Task: estimate the rev-vdW-DF2 result for Al(CH₃) on Mo(110).
Answer: d(Al_ads–Mo_surf), shortest 2.65 Å, d_Al–C of the adsorbed species 1.96 Å and d_C–H of the adsorbed species 1.10 Å